Simulation summary

crystal  space group  case  method  result  expt.
In2Te5  Cmc21  sheet, 1 layer  r²SCAN+D4  E_vac − E_VBM 5.2 eV  -
cubic Laves phase Cr2Ta  -  Ti on the Ta site (Ti(Ta)), dopant: Ti, 12.5%  DFT (PBEsol)  density of states within about 0.4 eV of the Fermi energy 0.883 states/eV per atom  -
(11-20)-oriented trigonal ordered In0.5Ga0.5N surface  P3m1, trigonal  thickness t = 10.1 Å  r²SCAN+rVV10  E_vac − E_VBM 5.6 eV  -
(001)-oriented tetragonal ordered Sc0.5In0.5N surface  I41/amd, tetragonal  thickness t = 9.1 Å  MACE-MPA-0+D3(BJ) (machine-learned potential)  E_surf 1.5 J/m2  -
(111)-oriented face-centered cubic gold surface  -  thickness t = 14.1 Å  PET-MAD-S 1.6 (machine-learned potential)  E_surf 0.8 J/m2  Au (Fm-3m): mean surface energy 1.37 J/m² (in ultra high vacuum or helium)
Ga3TeSe2  -  sheet  DFT-LDA  E_vac − E_VBM 5.7 eV  -
monoclinic magnesium metasilicate (MgSiO3)  C2/m, monoclinic  (100) face, thickness t = 12.3 Å  DFT (PBEsol)  E_surf 0.2 J/m2  -
tetragonal ordered Sn0.5Si0.5O2  I41md, tetragonal  -  DFT-LDA  reciprocal of the direction-averaged inverse hole effective mass 1.378 mₑ  -
monoclinic SnGe2N4  Cc, monoclinic  Al on the Ge site (Al(Ge)) (site 2 of 2), 1 in every 8 substituted  DFT (PBE)  a 6.987 angstrom; b-axis lattice constant 10.18 angstrom; c 6.113 angstrom; ⟨d⟩ from the doped site to its 4 NNs 1.921 angstrom; per-atom volume change ΔV/V_0 0.196 %  -
(110)-oriented chalcopyrite copper gallium ditelluride surface  I-42d, tetragonal  thickness t = 4.2 Å  DFT (PBEsol)  mean nearest-neighbour (NN) spacing 2.525 angstrom; slab thickness between the outermost nuclei 2.871 angstrom; minimum atomic pair distance r_min 2.492 angstrom  -
tetragonal ordered Mo0.5W0.5S3  P4cc, tetragonal  -  r²SCAN+D3(BJ)  calculated band gap E_g 1.1 eV  -
(0001)-oriented hexagonal gadolinium sesquioxide surface  -  thickness t = 11.5 Å  PET-OMat-S (machine-learned potential)  E_surf 0.7 J/m2  -
L12 Pt3Ni  Pm-3m, cubic  -  r²SCAN+rVV10  total magnetic moment per atom 0.5 μB per atom  -
(001)-oriented α-cristobalite germanium(IV) oxide surface  P41212, tetragonal  thickness t = 7.2 Å  DFT (PBEsol)  conduction band minimum below the vacuum level 5.9 eV  -
trigonal zinc silicon nitride (ZnSiN2)  P3m1, trigonal  (11-20) face, thickness t = 6.1 Å  DFT (PBEsol)  calculated band gap E_g 1.3 eV  -
Cu  Fm-3m  -  DFT (PBEsol)  a 3.578 angstrom; calculated density 9.213 g/cc; mean nearest-neighbour (NN) spacing 2.530 angstrom; minimum atomic pair distance r_min 2.530 angstrom  a = 3.61 Å (fcc, 298 K), density 8.9 g/cm³ (fcc)
InPb3Al8  P-3m1  -  MACE-MPA-0 (machine-learned potential)  C44 7.23 GPa; highest Gamma-point phonon wavenumber of the calculated cell 239.6 cm-1; Poisson's ratio (Hill) 0.437; isotropic aggregate V_P 2.966 km s⁻¹; transverse acoustic velocity v_T in polycrystalline form 0.993 km s⁻¹; Debye temperature from elastic wave velocities 119.5 K  -
AlGa2B3N6  Cm  -  DFT (PBEsol)  mean bond length at the Ga site for 4-fold coordination 1.874 angstrom; mean bond length at the Al site for 4-fold coordination 1.825 angstrom  -
Si2CGe  R3m  -  DFT-LDA  density of states within about 0.4 eV of the Fermi energy 0.116 states/eV per atom  -
(10-10)-oriented AlZr2N MAX phase surface  -  thickness t = 5.6 Å  PET-OMat-S (machine-learned potential)  E_surf 1.8 J/m2  -
(11-20)-oriented trigonal Zn3S2Se surface  P3m1, trigonal  thickness t = 5.8 Å  DFT (PBE)  calculated band gap E_g 2.3 eV  -
gamma-Y2Si2O7  P21/c  (010) surface, 5.4 Å film  DFT (PBEsol)  calculated smallest valence-to-conduction band gap at the same k-point 3.782 eV  -
BeCdSeTe  P3m1  Sb substituting for Se, 25% Sb  r2SCAN meta-GGA  calculated HOMO-LUMO energy gap ΔE_HL 0.000 eV  -
trigonal GaIn2Sb3  P3m1, trigonal  neutral In on the Ga site (In(Ga)), 24-atom supercell  DFT (PBEsol)  mean outward NN displacement Δr around the defect 0.113 angstrom; maximum host-atom displacement 0.140 angstrom  -
rhombohedral TiBiO3  R-3c, rhombohedral  -  DFT (PBE)  mean atomic volume 12 Å³/atom  -
trigonal Mg4S2SeTe  P3m1, trigonal  -  HSE06+D3(BJ)  calculated widest gap in the density of states around E_F 2.159 eV; calculated HOMO-LUMO energy gap ΔE_HL 2.159 eV  -
(101)-oriented tetragonal Mn2CsP2 surface  I4/mmm, tetragonal  thickness t = 7.3 Å  revPBE  total magnetic moment per atom 1.0 μB per atom  -
monoclinic Sn2SiGe3  Cm, monoclinic  -  DFT (PBEsol)  a 13.83 angstrom; b-axis lattice constant 4.191 angstrom; c 5.939 angstrom; calculated density 5.156 g/cc; mean nearest-neighbour (NN) spacing 2.483 angstrom; conventional unit cell angle β 115.2 degrees  -
(001)-oriented tetragonal ordered In0.5Ga0.5Bi surface  P-4m2, tetragonal  thickness t = 9.6 Å  DFT (PBEsol)  E_surf 0.3 J/m2  -
zircon (ZrSiO4)  -  (110) face, thickness t = 9.4 Å  SevenNet-0 (machine-learned potential)  E_surf 1.1 J/m2  -
monoclinic ordered Mg0.25Cd0.75O  Cm, monoclinic  -  DFT (PBE)  mean atomic volume 16 Å³/atom  -
rhombohedral MnAsO3  R3m, rhombohedral  -  DFT-LDA  total magnetic moment per atom 0.8 μB per atom  -